Calculated properties

Within PET-OMat-S (machine-learned potential), a (101) slab of As1 Ce1 O1 Ru1 [P4/nmm, No. 129] (10.8 Å thick film) is found to have an E_surf of 1.37 J/m^2.

Within DFT (PBEsol), a (100) slab of Co2 Hf3 Rh1 [Cmmm, No. 65] (9.0 Å thick film) is found to have an E_surf of 1.73 J/m^2.

Within DFT (PBEsol), a (100) slab of As1 Ga3 N1 P1 [Imm2, No. 44] (3.7 Å thick film) is found to have an E_surf of 0.56 J/m^2.

A (101) slab of L10 VRh (6.5 Å thick film) was studied in r2SCAN meta-GGA, where its E_surf equals 2.54 J/m^2.

A (11-20) slab of Ca3 Cu4 Sr1 [P3m1, No. 156] (4.2 Å thick film) was studied in HSE06 hybrid DFT (remark: doubtful: it includes the strain energy of another functional's geometry), where its E_surf equals 0.67 J/m^2.

A (11-20) slab of Cs1 Mo1 O6 Te1 [P312, No. 149] (10.7 Å thick film) was studied in HSE06 hybrid DFT (remark: doubtful: it includes the strain energy of another functional's geometry), where its E_surf equals -0.28 J/m^2.

A (10-10) slab of Pd2 Pt1 Sn3 Y3 [P-62m, No. 189] (6.4 Å thick film) was studied in DFT (PBEsol), where its E_surf equals 1.43 J/m^2.

Within HSE06 hybrid DFT, the (010) surface of Cu2HgGeSSe3 [Cm] (4.0 Å film) (remark: doubtful: it includes the strain energy of another functional's geometry) is found to have an E_surf of 0.33 J/m^2.

Within SevenNet-l3i5 (machine-learned potential), the (001) surface of TiAgIn [C2/m] (9.6 Å film) (remark: doubtful: a label or description may not fit the structure that was computed) is found to have an E_surf of 0.82 J/m^2.

Within DFT-LDA, a (001) slab of B2 Mo1 Ni1 [Pnma, No. 62] (8.9 Å thick film) (remark: doubtful: it includes the strain energy of another functional's geometry) is found to have an E_surf of 2.61 J/m^2.

A (110) slab of Al2 Ge1 Se1 [I-42d, No. 122] (10.1 Å thick film) was studied in PET-OMAD-S+D3(BJ) (machine-learned potential), where its E_surf equals 0.90 J/m^2.

Within r2SCAN+D4+SOC, a (11-20) slab of H1 La1 O1 [R-3m, No. 166] (6.0 Å thick film) is found to have an E_surf of 1.04 J/m^2.

A (010) slab of Cd1 S2 Zn1 [Pmc2_1, No. 26] (20.6 Å thick film) was studied in HSE06 hybrid DFT, where its E_surf equals 0.41 J/m^2.

Within PET-OMat-S (machine-learned potential), a (110) slab of Al1 La5 Mg4 [P4/mmm, No. 123] (8.2 Å thick film) is found to have an E_surf of 0.70 J/m^2.

Within HSE06 hybrid DFT, a (100) slab of silver zinc phosphate [I-4, No. 82] (7.7 Å thick film) is found to have an E_surf of 0.54 J/m^2.

A (10-10) slab of Ca3 Cu1 In3 Si2 [P-62m, No. 189] (12.5 Å thick film) was studied in HSE03 (remark: doubtful: it includes the strain energy of another functional's geometry), where its E_surf equals 0.85 J/m^2.

The (001) surface of Y2Pt [Pnma] (4.4 Å film) was studied in r2SCAN meta-GGA, where its E_surf equals 0.80 J/m^2.

Within DFT (PBEsol), the (100) surface of Sr2InSn [P21/m] (6.2 Å film) is found to have an E_surf of 0.68 J/m^2.

Within r2SCAN meta-GGA, a (100) slab of Mo6 Ti1 [Fmmm, No. 69] (4.7 Å thick film) is found to have an E_surf of 3.23 J/m^2.

A (11-20) slab of Ni1 Ru1 Si2 Ta2 [R3m, No. 160] (8.1 Å thick film) was studied in HSE06 hybrid DFT (remark: doubtful: it includes the strain energy of another functional's geometry), where its E_surf equals 2.69 J/m^2.

Within DFT-LDA, a (110) slab of Ge1 Hg1 Sb2 [I-42d, No. 122] (11.2 Å thick film) (remark: doubtful: it includes the strain energy of another functional's geometry) is found to have an E_surf of 0.57 J/m^2.

A (010) slab of B1 Rh2 [Pnma, No. 62] (7.5 Å thick film) was studied in WC (remark: doubtful: it includes the strain energy of another functional's geometry), where its E_surf equals 2.23 J/m^2.

Within HSE06 hybrid DFT, a (11-20) slab of Ga1 Pt3 Sc4 [R-3m, No. 166] (11.6 Å thick film) (remark: doubtful: it includes the strain energy of another functional's geometry) is found to have an E_surf of 1.22 J/m^2.

Within DFT (PBEsol), a (100) slab of Nb1 Pd6 Pt2 [C2/m, No. 12] (11.1 Å thick film) is found to have an E_surf of 1.97 J/m^2.